According to r2SCAN meta-GGA, Sn substituting for In (site 2 of 2) in Sc12ZrIn3 [P4/mmm] (1 in 6) has an electronic DOS in a window of about ±0.4 eV centered on the Fermi energy of 1.343 states/eV per atom.
According to HSE06 hybrid DFT, a neutral Ag-on-Zn antisite in Sc4Ag2ZnAl [R-3m] (32-atom cell) has an electronic DOS in a window of about ±0.4 eV centered on the Fermi energy of 0.551 states/eV per atom.
According to HSE06 hybrid DFT, orthorhombic La5Si2Sb [Fmmm, #69] has an electronic DOS in a window of about ±0.4 eV centered on the Fermi energy of 1.013 states/eV per atom.
At the DFT (PBEsol) level, an Ag_{Ni} center in cubic MgNi2 [Fd-3m, #227] (site fraction 1/16) shows an electronic DOS in a window of about ±0.4 eV centered on the Fermi energy of 0.898 states/eV per atom.
According to r²SCAN+rVV10, an In_{Hf} center in tetragonal Co2HfSi2 [I4/mmm, #139] (20% In-doped) has an electronic DOS in a window of about ±0.4 eV centered on the Fermi energy of 0.486 states/eV per atom.
According to SOGGA, a neutral V_{Cu} center (site 2 of 2) in orthorhombic La4Cu3S4O4 [Fmm2, #42] (30-atom supercell) has an electronic DOS in a window of about ±0.4 eV centered on the Fermi energy of 0.482 states/eV per atom.
At the r²SCAN+rVV10 level, a Cu_{Pt} center (4-fold site) in orthorhombic Ca2TiPt3Si4 [C222, #21] (site fraction 1/9) shows an electronic DOS in a window of about ±0.4 eV centered on the Fermi energy of 0.423 states/eV per atom.
According to SCAN+rVV10, a neutral P_{i} center in tetragonal Y4ScP5 [I4/m, #87] (30-atom supercell) has an electronic DOS in a window of about ±0.4 eV centered on the Fermi energy of 0.155 states/eV per atom.
According to GAM, Pb substituting for Ag (14-fold site) in SrAg6Sn2 [P4/mmm] (1 in 24) has an electronic DOS in a window of about ±0.4 eV centered on the Fermi energy of 0.326 states/eV per atom.
At the vdW-DF2 level, Si substituting for Sb in Hf2Sb [I4/mmm] (1 in 16) shows an electronic DOS in a window of about ±0.4 eV centered on the Fermi energy of 0.706 states/eV per atom.
At the DFT (PBEsol) level, a Zr_{W} center (site 1 of 3) in hexagonal Nb2W5C2N5 [P-6m2, #187] (20% Zr-doped) shows an electronic DOS in a window of about ±0.4 eV centered on the Fermi energy of 0.292 states/eV per atom.
According to BEEF-vdW, CrMn2Ni [Fm-3m] (remark: doubtful) has an electronic DOS in a window of about ±0.4 eV centered on the Fermi energy of 1.088 states/eV per atom, a spin polarization around the Fermi energy of -36.83 % and a maximum spin magnetic moment on a single atom of 2.547 Bohr magnetons.
At the rSCAN level, Ca2Rh4Sn3Sb [P-4m2] shows an electronic DOS in a window of about ±0.4 eV centered on the Fermi energy of 0.480 states/eV per atom.
According to r2SCAN meta-GGA, AuCu5Sn3Bi3 [P3m1] has an electronic DOS in a window of about ±0.4 eV centered on the Fermi energy of 0.383 states/eV per atom.
According to HSE06 hybrid DFT, a neutral V_{La} center (16-fold site) in tetragonal La2Pd5Zn2 [P4/mmm, #123] (36-atom supercell) has an electronic DOS in a window of about ±0.4 eV centered on the Fermi energy of 0.306 states/eV per atom.
According to r²SCAN+rVV10+SOC, monoclinic HfNb17C15 [Cm, #8] has an electronic DOS in a window of about ±0.4 eV centered on the Fermi energy of 0.321 states/eV per atom.
At the DFT (PBEsol) level, an In_{Ga} center (site 3 of 3) in orthorhombic Ba2MgGa4Al3 [C222, #21] (site fraction 1/12) shows an electronic DOS in a window of about ±0.4 eV centered on the Fermi energy of 0.310 states/eV per atom.
At the WC level, a Ta_{Zr} center (12-fold site) in monoclinic Zr3Cu4Si4 [C2/m, #12] (site fraction 1/9) shows an electronic DOS in a window of about ±0.4 eV centered on the Fermi energy of 0.436 states/eV per atom.
At the DFT (PBEsol) level, Pb substituting for As in La2AsTe [R-3m] (14.3% Pb) shows an electronic DOS in a window of about ±0.4 eV centered on the Fermi energy of 0.413 states/eV per atom.
According to AM05, a neutral N_{i} center in orthorhombic Ru5CuAl6 [Immm, #71] (24-atom supercell) has an electronic DOS in a window of about ±0.4 eV centered on the Fermi energy of 0.406 states/eV per atom.
At the r2SCAN meta-GGA level, tetragonal MgIn5Se8 [I-4m2, #119] shows an electronic DOS in a window of about ±0.4 eV centered on the Fermi energy of 0.213 states/eV per atom.
At the r2SCAN meta-GGA level, Ca3Cu2Al7 [C2/m] shows an electronic DOS in a window of about ±0.4 eV centered on the Fermi energy of 0.360 states/eV per atom.
According to DFT (PBEsol), Mn substituting for Fe in FeB [Cmcm] (1 in 12) has an electronic DOS in a window of about ±0.4 eV centered on the Fermi energy of 0.729 states/eV per atom, a spin polarization around the Fermi energy of -46.50 %, a net spin magnetic moment per cell of 14.27 Bohr magnetons and a maximum spin magnetic moment on a single atom of 1.688 Bohr magnetons.
At the N12-SX level, Sn substituting for Al (site 2 of 4) in Ti7Cu3Al4 [P4mm] (25% Sn) shows an electronic DOS in a window of about ±0.4 eV centered on the Fermi energy of 0.664 states/eV per atom.